PW6B95-D3(BJ)//ωB97X-D3(BJ) predicts that the reactant complex of the gas-phase protolysis Sc(Me-amd)3 + CH3OH → Sc(Me-amd)2(CH3O) + HMe-amd (singlet; HMe-amd: N,N'-dimethylacetamidine, Me-amd: N,N'-dimethylacetamidinate) (remark: not checked against measurements) has an enthalpy minus the summed enthalpies of the isolated reactants, all at 298 K of -50.0 kJ/mol.
ωB97X-D3(BJ) predicts that the reaction of SiCl(CH$_{3}$)$_{3}$ with HI to form SiClI(CH$_{3}$)$_{2}$ and CH$_{4}$ in the gas phase has a ΔS$_{rxn}$ at 298 K and 1 bar of 1.9 J/(mol K) and a ΔZPE of reaction of 9.7 kJ/mol.
HSE06 predicts that a near-interface V_O plus H for Al$_{2}$O$_{3}$ on Ga-terminated GaAs(001) (0.1 Å into the amorphous Al2O3 from interface 1, the upper cation-terminated (001) face of GaAs against Al2O3) (remark: one site in one model; this method missed its lab check) has an isotropic 69Ga hyperfine parameter at the most spin-polarized atom in charge state 0 of 4582.6 MHz.
RPBE//rev-vdW-DF2 gives the reaction Ru(chd)(CO)* → Ru(chd)* + CO* on Ru/Si-terminated CsCl-type RuSi(110) precovered with 14.4 Si per nm² (0.97 nm² cell, chd: 1,3-cyclohexadiene) (remark: the surface itself rearranges; an adsorbed state may be short-lived; the saddle has no imaginary mode on a rigid slab) an E$_{a}$,rev (from separately adsorbed products) of 0.86 eV.
r²SCAN gives SiC (silicon carbide) [F-43m] (under a constant hydrostatic pressure of 4 GPa, in tension along [100], other stresses relaxed, stress and strain counted from the hydrostatic state) an interatomic distance of the most elongated Si-C neighbor pair at 0% strain in tension of 1.875 angstrom, an interatomic distance of the most elongated Si-C neighbor pair at 1% strain in tension of 1.878 angstrom, an interatomic distance of the most elongated Si-C neighbor pair at 2.5% strain in tension of 1.883 angstrom, an interatomic distance of the most elongated Si-C neighbor pair at 5% strain in tension of 1.893 angstrom, an interatomic distance of the most elongated Si-C neighbor pair at 7.5% strain in tension of 1.904 angstrom and an interatomic distance of the most elongated Si-C neighbor pair at 10% strain in tension of 1.917 angstrom.
HISS gives N_O-H complex near the a-Al$_{2}$O$_{3}$/a-In$_{3}$GaZn$_{2}$O$_{8}$ interface (0.1 Å into the amorphous In3GaZn2O8 from interface 1) (remark: one site in one model; a metastable level in HSE06; the glass itself may hold the carrier; includes a wider rearrangement of the stack; the same calculation in HSE06 missed its lab check) a +2/+1 trap level above the valence band edge of amorphous In$_{3}$GaZn$_{2}$O$_{8}$ of 2.99 eV.
r2SCAN+rVV10 predicts that one triplet O2 molecule in amorphous SiOₓ with x = 1.5 (modelled as Si44O66) (at one cell's bottleneck, in a ring of 10 Si and 9 O atoms, centred 2.49 Å from the nearest atom of the undisturbed glass, closest contact O to O 2.65 Å) (remark: the glass is a bond-switching model; the search can miss sites where the gas takes an electron or reacts) has a length of the activated jump of 4.3 angstrom, a largest shift in position of a glass atom from before to after the hop of 0.1 angstrom, a single-jump E$_{a}$ from the less stable side (coarser settings) of 0.06 eV and a barrier height of that single hop above the lower of its two minima, at coarser numerical settings of 0.20 eV.
DD-r2SCAN predicts that a Mg atom occupying a Hf lattice site neighboring a Ti atom occupying a Hf lattice site in m-hafnium oxide (net spin 1 μB at charge -1 and 0 μB at charge -2) (remark: one charge is never the lowest (negative U); such barriers missed their lab check, and real ones can be far lower) has a classical barrier to electron trapping by the defect in charge state -1, from configuration-coordinate curves of 2.41 eV.
ωB97X-D3(BJ) predicts that gaseous Se(NH2)(NEt2)⁻ (doublet, anion of: amido(diethylamido)selenium) (remark: the ion is at best metastable) has a zero-point energy correction of 4.406 eV.
rev-vdW-DF2 predicts that the reaction Ru(chd)(CO)3* → Ru(chd)(CO)2* + CO* on Ru(10-15) precovered with 5.9 CO per nm² (1.69 nm² cell, chd: 1,3-cyclohexadiene) (remark: this method missed its lab check on clean surfaces' barriers; the clean surface was searched harder than the layer; it binds differently on the clean surface) has a transition-state destabilisation relative to the clean surface, both energies referenced to the gas (positive = less stable) of 0.24 eV.
TASK on r2SCAN+rVV10 geometries predicts that 2H-MoTe$_{2}$ (space group P63/mmc) with Nb replacing 2% of the Mo atoms (2.6×10²⁰ cm⁻³) (bulk layered crystal, periodic array of neutral dopants, at the undoped r2SCAN+rVV10 lattice, no spin-orbit coupling) (remark: the same calculation in HSE06 missed its lab check; the sampled k-points may miss some valleys) has a shift of the absorption edge to higher energy in the dopant-free host with the same number of holes in jellium of 0.057 eV, a m*$_{h}$,opt of the undoped host at matched carrier density with jellium compensation of 1.10 m_0 and a bare plasma frequency ω$_{p}$ of the pristine host at equal hole density in a uniform neutralising background of 0.571 eV.
r2SCAN with HSE06 band edges gives Zr on Al's site in Ga3AlP4 [P-43m] (an ordered alloy, with the pure elements as reservoirs) (remark: not checked against measurements) a formation energy with the Fermi level at midgap of 1.01 eV and a ground-state defect charge for E$_{F}$ − E$_{V}$ = E$_{g}$/2 of 1 e.
HSE06 gives a Cd atom occupying an In lattice site neighboring a Cd atom occupying an In lattice site in InP (indium phosphide) (charge -1, spin 1/2, about C2v symmetry, nucleus: In with 4 P at 2.52 to 2.57 Å, 2.52 Å from the atom with the most spin, mean of 2 alike) (remark: probably depends on the cell's size; the isotropic part lacks core polarization) a principal ¹¹⁵In hyperfine coupling constant of smallest magnitude of -76.9 MHz, a principal ¹¹⁵In hyperfine coupling constant of intermediate magnitude of -77.8 MHz and an A(¹¹⁵In) principal value (largest in magnitude) of -82.3 MHz.
ωB97M-V/SMD//B3LYP-D4 gives the first transition state in the aqueous cleavage of the Si-H bond of Si(SiH3)(OH)2-H (a cluster model of silicon) by HF2⁻ with NH4⁺ (3 further explicit waters, etchant at 1 mol/L, its parts already together, associative path; at this point: Si-F forms) a WBI of the Si–H bond to the leaving group of 0.87, a net atomic charge of the silicon centre from intrinsic atomic orbitals of 1.23 e, a leaving H atom charge (IAO) of -0.20 e and a WBI(Si–F, forming) of 0.12.
r2SCAN+rVV10 gives a zero-bias junction of FE Hf$_{0.5}$Zr$_{0.5}$O$_{2}$(001) (Pca2_1) with N-terminated TiN(111) on both sides (8 cation planes thick, ordered alloy, rock-salt TiN strained to fit the film, abrupt single-domain model, polarization counted from cubic fluorite, with 1/2 H added for each outermost cation at its top interface, polarized away from the top interface, at the interface that the polarization points away from) (remark: not checked against measurements; an electrode reconstructed; the film reconstructed here) a height of the first electrode layer above the film's outermost cations of 3.65 angstrom, a Δz$_{buckling}$ (first electrode layer) of 0.24 angstrom, a Q$_{Bader}$/A of the electrode's nearer half of 1.30 e/nm², a mean Bader charge on the outermost hydrogen atoms of the film of 0.46 e, a mean Bader charge on the outermost oxygen atoms of the film of -1.28 e and a signed distance from the film's outermost cation plane to its outermost hydrogen atom (outward positive) of 2.76 angstrom.
r2SCAN+rVV10 gives the reaction Ta-N + H2 → Ta-H + H-N of one molecule with one Ta-N bond in amorphous Ta3N5 (at one 2.01 Å bond picked as typical, with the attacked Ta bonded to 6 N, and the leaving N to 4 Ta at angles of 87°, 94° and 152° to the bond, in the product) (remark: a learned potential made the glass; other bonds change too; the attacked bond doesn't fully break) an internuclear distance r between the attacked tantalum and the leaving nitrogen of 2.06 angstrom, a Ta–H attack distance (target atom to the attacking atom of the molecule) of 2.02 angstrom, a r(attacking H···transferred H) of 2.04 angstrom and a r(leaving N···transferred H) of 1.05 angstrom.